First-principles data

Mo2CrRuN4 (10-10) [P-3m1], 4.9 Å film / DFT (PBEsol) / mean distance to the nearest neighbour: 2.011 Å / distance between the film's outermost nuclei: 3.983 Å / shortest distance between two atoms: 1.945 Å
Y3Si, thin (010)-oriented layer, about 14 Å thick, with La for the outermost Y / DFT (PBEsol) / mean distance to the nearest neighbour: 2.918 Å / height between the outermost atoms: 12.64 Å / distance from a replaced site to the nearest atom of the rest of the film: 2.953 Å
VMoO5 (010) [Cm], 9.3 Å film / DFT (r2SCAN) / mean distance to the nearest neighbour: 1.744 Å / distance between the film's outermost nuclei: 9.136 Å / shortest distance between two atoms: 1.608 Å
Rh2PdSi2 (101) [P4/mbm], 10.3 Å film / DFT (r2SCAN) / mean distance to the nearest neighbour: 2.402 Å / distance between the film's outermost nuclei: 9.463 Å / shortest distance between two atoms: 2.294 Å
Sr3Au2Sn2 [C2/m], (001) surface, 22.7 Å film / DFT (r2SCAN) / mean distance to the nearest neighbour: 3.000 Å / distance between the film's outermost nuclei: 20.65 Å / shortest distance between two atoms: 2.708 Å
InAl5As6 (100) [C2], 6.1 Å film / DFT (r2SCAN) / mean distance to the nearest neighbour: 2.455 Å / distance between the film's outermost nuclei: 4.757 Å / shortest distance between two atoms: 2.428 Å
La2AlSi (010) [Amm2], 9.0 Å film / DFT (r2SCAN) / mean distance to the nearest neighbour: 2.828 Å / distance between the film's outermost nuclei: 6.947 Å / shortest distance between two atoms: 2.512 Å
BaMgAu (100) [P4/nmm], 13.4 Å film / DFT (r2SCAN) / mean distance to the nearest neighbour: 2.951 Å / distance between the film's outermost nuclei: 11.23 Å / shortest distance between two atoms: 2.694 Å
SrCuSn2, thin (001)-oriented layer, about 9 Å thick, with Pb for the outermost Sn / DFT (PBEsol) / mean distance to the nearest neighbour: 2.798 Å / height between the outermost atoms: 7.607 Å / distance from a replaced site to the nearest atom of the rest of the film: 2.632 Å
PtCu6 (10-11) [R-3m], 3.5 Å film / DFT (r2SCAN) / mean distance to the nearest neighbour: 2.317 Å / distance between the film's outermost nuclei: 2.282 Å / shortest distance between two atoms: 2.282 Å
NaFeGe2O6 [C2/c], (001) surface, 10.5 Å film / DFT (r2SCAN) (remark: not the ground state) / mean distance to the nearest neighbour: 1.791 Å / distance between the film's outermost nuclei: 10.51 Å / shortest distance between two atoms: 1.664 Å
CaYPd4Al2 (11-20) [P-6m2], 4.3 Å film / DFT (r2SCAN) / mean distance to the nearest neighbour: 2.544 Å / distance between the film's outermost nuclei: 2.483 Å / shortest distance between two atoms: 2.438 Å
Sc4IrBi2 (100) [I4/mcm], 11.0 Å film / DFT (r2SCAN) / mean distance to the nearest neighbour: 2.778 Å / distance between the film's outermost nuclei: 9.472 Å / shortest distance between two atoms: 2.582 Å
KMnF4 [P21/c], (010) surface, 11.5 Å film / hybrid DFT (HSE06) / mean distance to the nearest neighbour: 1.967 Å / distance between the film's outermost nuclei: 11.02 Å / shortest distance between two atoms: 1.796 Å
NbAu [P4/mmm], (110) surface, 8.0 Å film / DFT (r2SCAN) / mean distance to the nearest neighbour: 2.810 Å / distance between the film's outermost nuclei: 6.024 Å / shortest distance between two atoms: 2.767 Å
Ca2RhF8 [C2/m], (100) surface, 9.0 Å film / hybrid DFT (HSE06) / mean distance to the nearest neighbour: 2.009 Å / distance between the film's outermost nuclei: 7.074 Å / shortest distance between two atoms: 1.827 Å